Relaxed structures from a DFT study of interstitial H at the perfect screw dislocation in SiC (F-43m)

They can include metastable forms and reference structures, such as a clean host or a free molecule. Learned potentials proposed many of the starting structures, and made any amorphous part.

The defect in the dipole's cell (C288HSi288, charge -1), relaxed in r2SCAN:
577
Lattice="16.3671 -15.1168 1.5399 15.8743 15.1168 -1.5401 0 0 12.3218" pbc="T T T"
Si 23.151 7.873 -0.744
C 10.641 7.189 -0.566
C 21.356 7.284 -0.583
Si 10.643 5.306 -0.517
Si 12.422 7.831 -0.462
Si 19.55 10.427 -0.458
C 14.235 4.706 -0.38
C 19.574 4.767 -0.435
Si 16.009 5.357 -0.375
C 16 7.243 -0.408
Si 17.778 7.892 -0.437
C 12.419 9.714 -0.433
C 17.771 9.78 -0.396
Si 14.191 10.365 -0.363
Si 14.262 2.82 -0.27
C 14.173 12.249 -0.25
Si 15.933 12.909 -0.219
C 10.922 -0.394 0.05
Si 31.348 0.304 0.018
C 15.878 14.795 -0.022
Si 4.424 0.37 0.07
C 19.771 -2.806 0.305
Si 10.877 -2.282 0.297
C 4.375 2.249 0.299
Si 27.679 2.773 0.328
Si 21.55 -2.161 0.36
C 25.889 2.115 0.412
C 9.128 -2.991 0.525
Si 6.148 2.87 0.504
Si 9.095 -4.819 0.603
C 6.143 4.755 0.583
C 23.4 -5.351 0.66
Si 24.06 5.34 0.696
C 24.062 7.229 0.741
C 7.284 -5.36 0.843
Si 7.938 5.342 0.816
C 7.943 7.229 0.77
Si 25.192 -4.749 0.886
C 25.175 -2.852 0.928
C 22.256 4.776 0.923
Si 9.735 7.837 0.928
H 23.61 0.364 1.04
Si 22.245 2.91 0.994
Si 20.461 7.911 0.991
C 20.459 9.801 1.037
Si 5.422 -2.136 1.146
C 8.271 -0.462 1.123
C 9.805 2.143 1.076
C 11.552 4.681 1.067
Si 13.331 5.326 1.134
Si 18.681 5.386 1.114
C 13.323 7.212 1.095
C 18.678 7.273 1.087
Si 15.099 7.861 1.132
Si 11.512 10.35 1.091
C 3.651 -2.798 1.203
Si 26.956 -2.252 1.199
C 20.481 2.258 1.212
Si 11.576 2.794 1.179
C 16.906 4.738 1.175
C 15.091 9.746 1.168
Si 16.864 10.398 1.17
C 15.162 2.193 1.308
Si 16.927 2.85 1.283
C 16.839 12.283 1.284
C 26.888 -0.378 1.438
Si 20.492 0.375 1.442
C 18.757 -0.29 1.534
Si 9.948 0.265 1.463
Si 15.222 0.306 1.513
Si 28.657 0.27 1.538
C 13.471 -0.353 1.558
C 5.32 -0.256 1.578
Si 1.75 0.339 1.553
Si 13.519 -2.239 1.748
C 15.413 -12.924 1.751
Si 17.176 -12.267 1.774
C 17.086 -2.833 1.768
Si 18.856 -2.177 1.784
C 28.596 2.157 1.812
Si 3.474 2.876 1.842
C 17.155 -10.381 1.88
Si 13.572 -9.799 1.917
Si 18.93 -9.734 1.941
Si 15.345 -7.26 1.92
C 15.336 -5.372 1.883
Si 17.113 -4.72 1.882
C 11.755 -2.891 1.853
C 11.788 -10.446 1.982
C 13.565 -7.909 1.955
C 18.925 -7.848 1.967
C 20.703 -5.323 2.013
Si 11.764 -4.776 1.959
C 22.49 -2.805 2.029
Si 8.181 -2.25 2.011
Si 9.983 -7.291 2.123
Si 20.708 -7.208 2.063
C 9.985 -5.41 2.122
Si 22.494 -4.697 2.137
Si 6.999 0.445 2.107
C 7.053 2.308 2.098
Si 24.975 2.781 2.103
C 24.971 4.681 2.164
Si 23.155 7.875 2.335
Si 6.377 -4.695 2.446
C 8.859 4.696 2.429
C 26.101 -5.399 2.464
C 6.386 -2.793 2.541
Si 24.297 -2.257 2.487
C 23.154 2.289 2.502
Si 8.859 2.805 2.494
Si 21.359 5.393 2.504
C 10.638 7.202 2.51
C 21.361 7.277 2.494
C 19.579 4.763 2.645
Si 10.645 5.316 2.561
Si 12.42 7.838 2.616
Si 17.776 7.89 2.643
C 12.414 9.722 2.643
Si 19.548 10.422 2.621
C 27.868 -2.886 2.738
Si 23.061 0.469 2.726
C 14.231 4.701 2.7
Si 16.006 5.354 2.706
C 15.998 7.241 2.672
C 17.769 9.777 2.683
Si 14.187 10.37 2.715
Si 2.728 -2.175 2.808
Si 29.629 -2.236 2.845
C 12.48 2.158 2.782
C 17.826 2.227 2.842
Si 14.255 2.814 2.811
Si 19.59 2.879 2.755
C 14.167 12.255 2.826
Si 15.929 12.912 2.86
C 24.412 -0.534 2.958
C 29.579 -0.352 3.044
C 21.407 -0.26 3.025
Si 12.534 0.277 3.047
Si 17.872 0.339 3.043
C 10.731 -0.378 3.135
C 2.632 -0.292 3.058
C 16.125 -0.323 3.077
Si 26.015 0.231 3.12
Si 31.333 0.305 3.087
Si 4.365 0.36 3.142
C 15.869 14.797 3.057
C 18.076 -12.891 3.292
Si 14.494 -12.305 3.324
C 14.42 -2.868 3.304
Si 16.184 -2.209 3.273
C 14.475 -10.415 3.433
Si 16.252 -9.764 3.428
C 18.017 -5.338 3.448
Si 14.439 -4.754 3.415
C 19.776 -2.798 3.389
Si 10.835 -2.254 3.377
C 4.372 2.25 3.38
Si 27.679 2.777 3.422
C 19.828 -10.358 3.489
C 16.244 -7.876 3.461
Si 12.667 -7.291 3.514
Si 18.025 -7.227 3.49
C 12.665 -5.405 3.484
Si 19.8 -4.691 3.51
Si 21.564 -2.15 3.457
C 25.905 2.124 3.527
Si 10.887 -9.819 3.571
Si 21.608 -9.724 3.628
C 10.886 -7.932 3.617
C 21.608 -7.844 3.636
C 9.046 -2.822 3.6
Si 6.136 2.924 3.595
C 23.405 -5.359 3.743
Si 9.065 -4.746 3.68
C 6.139 4.783 3.671
Si 23.402 -7.24 3.795
Si 24.059 5.33 3.78
C 24.062 7.224 3.818
C 7.279 -5.347 3.924
Si 7.941 5.347 3.897
C 7.944 7.231 3.853
Si 25.211 -4.787 3.988
C 22.258 4.761 4.011
Si 9.739 7.829 4.02
C 25.228 -2.952 4.05
Si 22.251 2.882 4.112
C 11.546 4.671 4.146
Si 20.457 7.906 4.069
C 20.452 9.792 4.117
Si 5.423 -2.158 4.223
C 9.785 2.115 4.178
Si 13.327 5.322 4.213
Si 18.682 5.383 4.194
C 13.321 7.209 4.172
C 18.676 7.269 4.166
Si 15.098 7.86 4.21
C 15.091 9.747 4.245
Si 11.517 10.342 4.181
Si 16.865 10.4 4.248
C 3.65 -2.808 4.281
Si 26.973 -2.268 4.298
C 20.483 2.247 4.299
Si 11.566 2.779 4.265
C 16.906 4.736 4.254
C 15.163 2.192 4.385
Si 16.929 2.849 4.363
C 16.842 12.287 4.36
Si 20.523 0.361 4.544
C 13.471 -0.356 4.605
C 26.98 -0.389 4.579
C 5.26 -0.291 4.633
C 18.766 -0.287 4.614
Si 1.749 0.339 4.64
Si 15.222 0.304 4.573
Si 28.694 0.269 4.64
Si 6.98 0.417 4.623
Si 9.901 0.24 4.72
C 15.406 -12.925 4.828
Si 13.515 -2.242 4.816
Si 17.172 -12.27 4.851
C 11.75 -2.898 4.91
C 17.087 -2.832 4.851
Si 18.859 -2.172 4.867
C 28.61 2.159 4.898
Si 3.473 2.876 4.924
C 17.153 -10.382 4.959
Si 13.571 -9.798 5.001
Si 18.93 -9.735 5.021
C 13.566 -7.908 5.039
C 18.925 -7.849 5.046
Si 15.345 -7.259 5.002
C 15.337 -5.371 4.966
Si 11.762 -4.781 5.027
Si 17.114 -4.719 4.964
C 11.792 -10.444 5.069
Si 20.709 -7.211 5.142
C 20.705 -5.325 5.094
C 22.499 -2.812 5.105
Si 9.981 -7.295 5.186
C 9.982 -5.412 5.171
Si 22.5 -4.698 5.216
C 7.043 2.239 5.155
Si 24.96 2.769 5.2
Si 8.175 -2.302 5.267
C 24.968 4.681 5.252
Si 23.152 7.869 5.415
Si 6.367 -4.71 5.533
Si 24.309 -2.252 5.521
C 8.85 4.687 5.508
C 26.109 -5.417 5.569
C 6.367 -2.822 5.641
C 8.264 -0.472 5.607
C 23.151 2.247 5.608
Si 8.839 2.796 5.573
Si 10.643 5.303 5.642
Si 21.357 5.4 5.579
C 10.643 7.183 5.592
C 21.357 7.279 5.571
C 19.579 4.761 5.725
Si 12.422 7.829 5.697
Si 17.777 7.893 5.722
C 12.423 9.711 5.725
Si 19.549 10.428 5.7
C 27.879 -2.896 5.835
Si 19.593 2.875 5.837
C 14.234 4.706 5.779
Si 16.008 5.357 5.785
C 15.999 7.244 5.751
C 17.77 9.781 5.763
Si 14.193 10.365 5.796
Si 2.733 -2.168 5.886
Si 29.635 -2.239 5.933
C 24.437 -0.516 5.908
C 12.498 2.161 5.863
C 17.825 2.226 5.925
Si 14.262 2.82 5.889
C 14.179 12.25 5.906
Si 15.937 12.91 5.939
C 29.597 -0.354 6.144
C 2.662 -0.285 6.14
C 21.355 -0.309 6.109
Si 12.617 0.276 6.123
Si 17.866 0.339 6.117
C 15.884 14.796 6.132
C 10.922 -0.395 6.209
C 16.109 -0.321 6.157
Si 26.027 0.231 6.183
Si 31.341 0.305 6.176
Si 4.423 0.369 6.229
Si 23.041 0.453 6.275
C 18.074 -12.891 6.372
Si 14.5 -12.302 6.407
C 14.41 -2.863 6.383
Si 16.177 -2.207 6.351
C 14.48 -10.413 6.514
Si 16.254 -9.763 6.508
C 16.246 -7.876 6.541
C 18.016 -5.342 6.529
Si 14.435 -4.75 6.495
C 19.77 -2.812 6.471
Si 10.877 -2.283 6.457
Si 21.55 -2.156 6.518
C 4.374 2.249 6.459
Si 27.686 2.781 6.5
C 19.828 -10.357 6.57
Si 12.664 -7.285 6.595
Si 18.025 -7.228 6.57
C 12.657 -5.397 6.565
Si 19.798 -4.696 6.59
C 25.914 2.131 6.617
Si 10.883 -9.814 6.654
Si 21.607 -9.718 6.718
C 10.879 -7.917 6.699
C 21.609 -7.839 6.721
C 9.128 -2.992 6.685
Si 6.147 2.868 6.665
C 6.143 4.753 6.744
C 23.408 -5.352 6.827
Si 9.095 -4.82 6.763
Si 23.404 -7.237 6.878
Si 24.063 5.346 6.858
C 7.945 7.222 6.932
C 24.064 7.236 6.901
C 7.284 -5.362 7.002
Si 7.938 5.338 6.976
Si 25.209 -4.772 7.077
C 22.256 4.795 7.087
Si 9.743 7.814 7.094
Si 20.46 7.913 7.147
C 25.214 -2.907 7.153
C 9.805 2.142 7.236
Si 22.262 2.931 7.176
C 11.553 4.678 7.228
C 18.677 7.274 7.245
C 20.459 9.803 7.195
Si 5.422 -2.136 7.305
C 8.271 -0.463 7.282
Si 11.576 2.793 7.339
C 16.905 4.738 7.334
Si 13.331 5.324 7.294
Si 18.681 5.385 7.272
C 13.323 7.209 7.256
Si 15.1 7.86 7.292
C 15.092 9.745 7.328
Si 11.524 10.331 7.256
Si 16.865 10.398 7.33
C 3.651 -2.797 7.361
Si 26.974 -2.269 7.382
C 20.496 2.251 7.381
Si 16.927 2.85 7.443
C 16.841 12.284 7.444
C 15.161 2.193 7.467
Si 9.948 0.265 7.623
Si 20.495 0.354 7.616
C 13.47 -0.353 7.718
C 26.953 -0.384 7.674
C 5.319 -0.256 7.737
C 18.748 -0.29 7.7
Si 1.753 0.34 7.71
Si 15.222 0.306 7.672
Si 28.696 0.272 7.727
C 15.412 -12.923 7.91
Si 17.175 -12.267 7.933
C 17.082 -2.833 7.928
Si 13.519 -2.238 7.909
Si 18.851 -2.175 7.943
C 17.155 -10.38 8.039
C 15.336 -5.371 8.044
Si 17.113 -4.719 8.041
C 11.755 -2.89 8.014
C 28.617 2.162 7.979
Si 3.475 2.876 8.002
C 11.797 -10.439 8.148
Si 13.575 -9.795 8.079
Si 18.93 -9.733 8.101
C 13.568 -7.906 8.117
C 18.927 -7.846 8.127
Si 15.346 -7.258 8.08
Si 11.765 -4.774 8.119
Si 20.711 -7.205 8.223
C 20.709 -5.317 8.175
C 22.509 -2.788 8.197
Si 8.181 -2.25 8.171
Si 9.984 -7.287 8.284
C 9.986 -5.407 8.283
Si 22.505 -4.691 8.299
Si 6.999 0.444 8.267
C 7.053 2.307 8.258
Si 24.988 2.825 8.276
C 24.983 4.713 8.33
Si 23.154 7.884 8.494
C 26.12 -5.439 8.636
Si 6.377 -4.694 8.605
C 8.859 4.693 8.591
C 6.386 -2.792 8.7
Si 24.323 -2.248 8.671
Si 23.059 0.513 8.663
C 23.187 2.377 8.699
Si 8.859 2.803 8.656
Si 10.647 5.308 8.725
Si 21.354 5.412 8.661
C 10.643 7.19 8.678
C 21.358 7.292 8.653
C 19.577 4.767 8.803
C 15.999 7.241 8.832
Si 12.423 7.83 8.78
Si 17.776 7.891 8.803
C 12.421 9.712 8.809
C 17.769 9.777 8.844
Si 19.548 10.422 8.782
C 27.895 -2.906 8.905
C 12.48 2.158 8.944
Si 19.589 2.88 8.911
C 14.23 4.701 8.861
Si 16.006 5.354 8.866
Si 14.193 10.365 8.879
Si 2.729 -2.174 8.968
Si 29.65 -2.242 9.008
C 17.823 2.228 9.003
Si 14.254 2.814 8.971
C 14.176 12.25 8.992
Si 15.936 12.911 9.024
C 29.625 -0.355 9.212
C 2.634 -0.291 9.217
C 16.12 -0.321 9.239
C 21.412 -0.254 9.208
Si 12.533 0.277 9.208
Si 17.864 0.34 9.201
Si 31.361 0.306 9.25
C 15.883 14.797 9.223
C 10.731 -0.377 9.295
Si 26.096 0.265 9.276
Si 4.367 0.361 9.301
Si 16.182 -2.207 9.432
C 18.078 -12.89 9.451
Si 14.507 -12.301 9.487
C 14.419 -2.866 9.465
C 19.771 -2.798 9.546
Si 10.835 -2.253 9.538
C 24.403 -0.459 9.528
C 4.373 2.251 9.54
C 14.482 -10.411 9.595
C 19.829 -10.357 9.649
Si 16.256 -9.761 9.589
C 16.247 -7.873 9.621
C 12.667 -5.4 9.645
C 18.017 -5.337 9.608
Si 14.44 -4.751 9.575
Si 21.548 -2.135 9.6
Si 27.705 2.794 9.579
Si 10.897 -9.802 9.731
Si 12.671 -7.284 9.675
Si 18.026 -7.225 9.65
Si 19.8 -4.689 9.668
C 25.937 2.148 9.684
Si 21.608 -9.725 9.788
C 10.892 -7.92 9.779
C 21.609 -7.846 9.797
Si 9.065 -4.742 9.84
C 9.046 -2.819 9.761
Si 6.137 2.924 9.755
C 6.139 4.783 9.831
C 23.408 -5.364 9.904
Si 24.055 5.351 9.935
Si 23.403 -7.246 9.954
C 7.945 7.229 10.014
C 24.061 7.239 9.979
C 7.279 -5.341 10.084
Si 25.221 -4.818 10.135
Si 7.942 5.345 10.058
C 25.25 -2.987 10.19
Si 22.253 2.932 10.231
C 22.246 4.8 10.17
Si 9.74 7.825 10.182
Si 20.457 7.91 10.232
C 9.785 2.115 10.34
C 11.547 4.67 10.311
C 13.322 7.207 10.337
C 18.675 7.271 10.327
C 20.452 9.795 10.28
Si 11.52 10.336 10.341
C 3.65 -2.808 10.442
Si 27.002 -2.288 10.446
Si 5.423 -2.157 10.384
Si 11.566 2.778 10.429
C 16.905 4.737 10.415
Si 13.328 5.32 10.377
Si 18.68 5.385 10.352
Si 15.1 7.859 10.373
C 15.093 9.745 10.41
Si 16.867 10.399 10.411
C 15.161 2.193 10.545
C 20.485 2.264 10.454
Si 16.926 2.85 10.521
C 16.844 12.286 10.525
C 27.046 -0.398 10.705
Si 15.219 0.305 10.735
Si 20.502 0.375 10.686
C 13.469 -0.355 10.767
C 5.26 -0.29 10.795
C 18.757 -0.285 10.775
Si 1.757 0.34 10.804
Si 28.744 0.271 10.794
Si 6.98 0.418 10.784
Si 9.901 0.24 10.882
C 15.418 -12.923 10.99
Si 17.18 -12.267 11.013
C 17.085 -2.831 11.011
Si 13.515 -2.241 10.977
Si 18.854 -2.17 11.023
C 17.157 -10.38 11.12
C 15.338 -5.369 11.126
Si 17.114 -4.718 11.123
C 11.751 -2.895 11.071
C 28.623 2.159 11.056
Si 3.475 2.876 11.086
C 11.802 -10.431 11.229
Si 13.58 -9.79 11.161
Si 18.931 -9.734 11.182
C 13.57 -7.902 11.199
C 18.925 -7.849 11.207
Si 15.348 -7.256 11.162
Si 11.763 -4.778 11.188
C 24.368 -0.467 11.179
Si 9.982 -7.286 11.346
Si 20.708 -7.214 11.302
C 9.983 -5.406 11.332
C 20.7 -5.329 11.252
C 22.484 -2.824 11.257
C 7.043 2.24 11.317
Si 24.964 2.807 11.324
Si 22.491 -4.712 11.373
Si 8.175 -2.301 11.429
C 24.967 4.7 11.404
Si 24.293 -2.301 11.596
C 26.11 -5.42 11.726
Si 6.367 -4.708 11.695
C 23.144 2.3 11.711
Si 8.839 2.797 11.734
C 8.85 4.689 11.67
Si 21.351 5.407 11.741
C 6.367 -2.82 11.803
C 8.264 -0.471 11.769
C 27.88 -2.902 11.994
Si 2.734 -2.169 12.05
Si 23.047 0.477 11.994
C 12.498 2.161 12.025
Si 19.585 2.883 11.987
Si 29.64 -2.242 12.095
C 17.821 2.228 12.083
Si 26.021 0.237 12.184
C 29.608 -0.357 12.306
C 2.664 -0.285 12.306
C 16.107 -0.32 12.319
C 21.378 -0.277 12.27
Si 12.617 0.277 12.286
Si 17.862 0.341 12.278
C 18.078 -12.89 12.535
C 14.41 -2.862 12.545
Si 16.177 -2.206 12.513
Si 14.511 -12.299 12.568
C 14.483 -10.411 12.675
C 19.829 -10.356 12.731
Si 16.257 -9.762 12.67
C 16.247 -7.875 12.702
Si 18.026 -7.227 12.731
C 12.658 -5.395 12.726
C 18.016 -5.34 12.689
Si 14.435 -4.749 12.656
Si 19.798 -4.697 12.749
Si 10.886 -9.804 12.81
Si 12.666 -7.283 12.755
Si 21.608 -9.718 12.879
C 10.881 -7.912 12.858
C 21.608 -7.839 12.881
Si 23.403 -7.238 13.037
